First-principles data

NaYTeSe in R3m | r2SCAN+rVV10 | shortest Y–Se bond length: 2.89 Å | shortest Na–Se bond length: 3.05 Å | shortest Y–Te bond length: 3.06 Å
Zn3MoN4 in Pmn21 | r²SCAN | average QTAIM atomic volume of Zn: 10.6 Å^3 | average QTAIM atomic volume of Mo: 11.2 Å^3 | average QTAIM atomic volume of N: 13.4 Å^3
intermetallic V$_{12}$RhPt$_3$ in #47 | r²SCAN | DOS at the Fermi level (SOC included): 1.07 per eV per atom | cohesive energy per atom with spin-orbit coupling (SOC): 5.23 eV per atom
scandium hafnium nickel silicide ScHf$_2$Ni$_4$Si$_4$ in #71 | r²SCAN | R at λ = 450 nm: 48 % | R at λ = 550 nm: 48 % | R at λ = 633 nm: 50 % | R at λ = 650 nm: 51 %
C4H20MnN2O10S2 in P-1 | r2SCAN+U+rVV10 | K$_0$: 29 GPa
Ti$_4$Sb$_2$AsP in #164 | r²SCAN | shortest Ti–P bond length: 2.46 Å | shortest Ti–As bond length: 2.53 Å | shortest Ti–Sb bond length: 2.81 Å
Rb2CrF6 in Fm-3m | r2SCAN+U | effective density of states for holes at T = 300 K: 2.5e+21 per cm³ | E(VB) − E(VB−1) in the spin channel of the valence-band maximum: 0.00 eV | separation of the valence-band edges of the two spin channels: 1.60 eV
ZnSb$_2$F$_{12}$ in #2, 121Sb Mössbauer spectroscopy | r2SCAN+rVV10 | Sb isomer shift relative to InSb: 9.77 mm/s | signed quadrupole coupling constant (QCC) of Sb: -2.29 mm/s | main component V$_{zz}$ of the EFG tensor at Sb: 5.23 ×10²¹ V/m² | EFG asymmetry (Sb): 0.21
intermetallic Nb$_2$VRu in #123 | r²SCAN | absorption cross section per unit volume of a small sphere in water from 400 to 700 nm: 9.7 μm²/μm³ | absorption cross section per unit volume of a small sphere in water from 700 to 1350 nm: 3.2 μm²/μm³
Au$_2$GeP$_2$ in #12 | r²SCAN | Au 5d contribution to N(E$_F$) in states per eV per Au atom: 0.16 | Ge 4s contribution to N(E$_F$) in states per eV per Ge atom: 0.15 | Ge 4p contribution to N(E$_F$) in states per eV per Ge atom: 0.34 | P 3p contribution to N(E$_F$) in states per eV per P atom: 0.22
intermetallic Y$_3$Ir$_2$Zn in #123 | r²SCAN | number of electrons in occupied 4d states per Y atom: 2.2 | mean energy of the filled yttrium 4d states measured from the Fermi level: -2.53 eV | number of electrons in occupied 5d states per Ir atom: 8.1 | mean energy of the filled iridium 5d states measured from the Fermi level: -2.57 eV | number of electrons in occupied 3d states per Zn atom: 9.9 | mean energy of the filled zinc 3d states measured from the Fermi level: -7.29 eV
intermetallic RhZn$_6$ in #65 | r²SCAN | main component V$_{zz}$ of the EFG tensor at Rh: 5.13 ×10²¹ V/m² | EFG asymmetry (Rh): 0.12
CeRhPb in P-62m | r²SCAN | number of electrons in occupied 5d states per Ce atom: 2.2 | mean energy of the filled cerium 5d states measured from the Fermi level: -2.17 eV | number of electrons in occupied 4f states per Ce atom: 1.1 | mean energy of the filled cerium 4f states measured from the Fermi level: -0.34 eV | number of electrons in occupied 4d states per Rh atom: 8.4 | mean energy of the filled rhodium 4d states measured from the Fermi level: -2.16 eV
Ca2Pd3As5 in Ibam | r²SCAN | average QTAIM charge of Ca: 1.47 e | average QTAIM charge of Pd: -0.37 e | average QTAIM charge of As: -0.36 e
LaP2 in Cc | r²SCAN | C44: 43.7 GPa | C55: 44.8 GPa | C66: 45.1 GPa | C15: 1.9 GPa | C25: 1.7 GPa | C35: -3.0 GPa
La4Sb3 in I-43d | r2SCAN+rVV10 | unscreened Drude ħω_p: 2.03 eV | lowest-energy plasmon: 13.82 eV | total solar absorptance of an opaque surface: 58 % | visible transmittance T$_{vis}$ at a film thickness of 10 nm: 48 % | mean interband ε″ (800–2500 nm): 18
BaP10 in Cmc21 | r²SCAN | VB1–VB2 splitting: 0.08 eV
WO2F2 in Cc | r2SCAN+rVV10 | hole effective mass along the b axis: 0.98 m_0 | hole effective mass along c: 1.4 m_0
intermetallic La$_2$MgIr$_2$Al in #72 | r²SCAN | number of electrons in occupied 5d states per La atom: 2.2 | mean energy of the filled lanthanum 5d states measured from the Fermi level: -2.37 eV | number of electrons in occupied 4f states per La atom: 0.2 | mean energy of the filled lanthanum 4f states measured from the Fermi level: -1.88 eV | number of electrons in occupied 5d states per Ir atom: 8.2 | mean energy of the filled iridium 5d states measured from the Fermi level: -2.62 eV
cobalt protactinium bromide CoPa$_6$Br$_{15}$ in #229 | r2SCAN+U+rVV10 | average QTAIM charge of Co: -2.20 e | average QTAIM charge of Pa: 1.94 e | average QTAIM charge of Br: -0.63 e
intermetallic BaLaPt in #164 | r2SCAN+rVV10 | average QTAIM atomic volume of Ba: 52.8 Å^3 | average QTAIM atomic volume of La: 26.8 Å^3 | average QTAIM atomic volume of Pt: 44.6 Å^3
strontium copper sulfide Sr$_2$Cu$_2$S$_3$ in #12 | r²SCAN | bulk modulus under hydrostatic loading: 62.0 GPa
trigonal RbK₃(TeO₃)₂ in No. 147 | r²SCAN | shortest Te–O bond length: 1.86 Å | shortest K–O bond length: 2.73 Å | shortest Rb–O bond length: 2.95 Å
VCrGa in C2/m | r²SCAN | average QTAIM atomic volume of V: 11.7 Å^3 | average QTAIM atomic volume of Cr: 13.2 Å^3 | average QTAIM atomic volume of Ga: 15.3 Å^3